Formula, Case, Method, "Shortest N-Ru distance (adsorbate N, surface Ru) [angstrom]"
atomic N adsorbed on Ru(0001) precovered with 1.3 dmbd per nm², "1.59 nm² cell, dmbd: 2,3-dimethylbutadiene", rev-vdW-DF2, 1.92